Calculated properties

At the EV93 level, a film, in (11-20) orientation, of LiCrSe₂ (film thickness ~7 Å, {110}-oriented with respect to the parent cubic axes, K in place of the outermost Li) shows a magnetic moment of 0.75 μB per atom.

At the optB86b-vdW level, a sheet of Ni5GaSe2 (space group I4/mmm) (1 layer) shows a mean density of states in a window of roughly ±0.2 eV centred on E_F of 0.486 states/eV per atom.

According to DFT-PBEsol, a rhombohedral HfZrTi₂N₄(11-20) slab (space group R-3m) (6.2 Å thin film) has an E_vac − E_F of 3.12 eV.

At the DFT (LDA) level, fluorine incorporated on the nitrogen sublattice (F_N) (site 1 of 2) in hexagonal Zr₃CN₂ (space group P-6m2) (substitution level 1/12) (remark: doubtful: it includes the strain energy of another functional's geometry) shows a substitution energy E_sub of -0.02 eV.

According to DFT-PBEsol, a sheet of Sn2GeS2Se4 has an electron effective mass m* of 0.37 m0.

At the PET-OMAD-S (machine-learned potential) level, rhombohedral LiSn₃BiTe₅ (space group R3m) shows a B_0 of 33 GPa.

According to optPBE-vdW, orthorhombic SrPdAs (space group Cmcm) has an average volume per atom of 24.4 Å^3/atom.

At the DFT-PBEsol level, a hexagonal TiSiO₄(10-10) slab (space group P6₃mc) (4.8 Å thin film) shows a surface energy σ of 1.26 J/m2.

At the AM05 level, triclinic Ta₁₀CuPd (space group P-1) shows a mean density of states in a window of roughly ±0.4 eV centred on E_F of 0.833 states/eV per atom.

According to DFT-HSE06, selenium incorporated on the oxygen sublattice (Se_O) (site 1 of 2) in orthorhombic Mn₃B₂O₆ (space group Pnnm) (substitution level 1/24) (remark: not the ground state) has a substitution energy E_sub of 5.06 eV.

According to MS1, a tetragonal ZnSiSb₂(110) slab (space group I-42d) (6.4 Å thin film) (remark: doubtful: the gap is so narrow that the bands may be crossed or inverted) has a calculated smallest direct gap of 0.184 eV.

According to DFT-PBEsol, tetragonal Al (space group I4/mmm) (remark: doubtful) has a mean density of states in a window of roughly ±0.4 eV centred on E_F of 0.384 states/eV per atom.

According to DFT-r2SCAN, monoclinic La₂AgAuSi₂ (space group C2/m) has a mean interatomic distance between gold and its 3 nearest neighbouring atoms of 2.541 Å and a mean interatomic distance between silver and its 3 nearest neighbouring atoms of 2.566 Å.

At the DFT-HSE06 level, trigonal Ba₆Mg₆AsP₅H₆ (space group P31m) shows a heat of formation of -0.91 eV atom⁻¹.

At the DFT-r2SCAN level, the (10-10) surface of Sr2CaAg3 (space group P-3m1) (13.9 Å film) shows a surface energy σ of 0.64 J/m2.

According to DFT-HSE06, the (100) surface of SrMoNiP2 (space group I-4m2) (5.8 Å film) (remark: doubtful: a missing or small moment may come from starting with too little spin, or none) has a mean density of states in a window of roughly ±0.2 eV centred on E_F of 0.345 states/eV per atom.